Mo3As2P (R32) by SevenNet-l3i5 (machine-learned potential) -> isotropic shear modulus μ (Hill approximation) 59.86 GPa, E_VRH 160.1 GPa, frequency of the highest optical mode at Γ in the computed cell 310.6 cm-1, energy of mixing ΔE_mix (reference states: MoP and MoAs, both in space group P-6m2) 17.26 meV per atom, Poisson's ratio from the Hill-averaged bulk and shear moduli 0.337, longitudinal sound velocity vl (polycrystalline) 5.458 km/s
Sc8As2SeS5 (Immm, no. 71) by PET-OMAD-S (machine-learned potential) -> isotropic shear modulus μ (Hill approximation) 55.43 GPa, E_VRH 139.7 GPa, frequency of the highest optical mode at Γ in the computed cell 310.2 cm-1, energy of mixing ΔE_mix (reference states: Sc4AsSe3 and Sc4AsS3, both in space group Cmmm) 7.669 meV per atom, Poisson's ratio from the Hill-averaged bulk and shear moduli 0.260, longitudinal sound velocity vl (polycrystalline) 6.310 km/s
LaY5P2As4 (C2/m) by PET-OMat-S (machine-learned potential) -> isotropic shear modulus μ (Hill approximation) 47.55 GPa, E_VRH 117.5 GPa, frequency of the highest optical mode at Γ in the computed cell 260.1 cm-1, energy of mixing ΔE_mix (reference states: La3PAs2 and Y3PAs2, both in space group Immm) 9.814 meV per atom, Poisson's ratio from the Hill-averaged bulk and shear moduli 0.236, longitudinal sound velocity vl (polycrystalline) 5.116 km/s
Y2Cr2CSi2 (C2/m, no. 12) by SevenNet-0 (machine-learned potential) -> isotropic shear modulus μ (Hill approximation) 44.14 GPa, E_VRH 117.8 GPa, Poisson's ratio from the Hill-averaged bulk and shear moduli 0.335, longitudinal sound velocity vl (polycrystalline) 5.950 km/s, isotropic aggregate VS 2.964 km/s, elastic Debye temperature θD 388.7 K